Within r2SCAN+rVV10 on r2SCAN geometries, amorphous LaAlO3 with one added W atom (charge +4, mean over cells) (remark: not checked against measurements; a learned potential made the glass; a lower path may be missing) is found to have an activation barrier for moving 10 Å from the ground-state site of 3.57 eV.
Mo-for-Ir substitution at the Σ5 (310)[001] symmetric tilt grain boundary in IrAl of CsCl type (one solute atom per 0.85 nm²) was studied in PBEsol (remark: not checked against measurements), where its solute-induced change in the work of separation per solute atom in the Rice-Wang model, solute staying where cleavage leaves it (negative = embrittling) equals 1.26 eV.